{"compound": "Cu2BaAs2", "space_group": "I4/mmm", "method": "r2SCAN", "remark": "In frozen waves, with the same functional and other k-points, the mode nearest to the one at 37i cm⁻¹ lies at 26, so that frequency is doubtful", "axial strain εa (%) at a volume strain of 1%": 0.12, "relative change in cell parameter c (%) for a relative volume change of 1%": 0.75}
{"compound": "chalcopyrite CuBS2", "method": "r2SCAN", "axial strain εa (%) at a volume strain of 1%": 0.33, "relative change in cell parameter c (%) for a relative volume change of 1%": 0.33}